Simulation summary

| formula | theory | remark | reaction enthalpy at 298 K [kJ/mol] |
|---|---|---|---|
| the gas-phase ligand exchange GaH2(C2H5) + SiH4 → GaH3 + SiH3CH2CH3 | PBE0-D3(BJ)//ωB97X-D3(BJ) | not checked against measurements | -11.7 |